Calculated properties

[DFT (PBEsol)] orthorhombic GaAl2P3 [Imm2], -1% [100] uniaxial strain (remark: without LO-TO splitting): ω_max(Γ) = 442 1/cm